DFT results

crystal; space group; functional; remark; ΔE_f [eV per atom]
LuPd2Sn; Fm-3m; HSE06; doubtful: it includes the strain energy of another functional's geometry; -1.06
monoclinic Ga2BNP2; Cm; HSE06; doubtful: it includes the strain energy of another functional's geometry; -0.36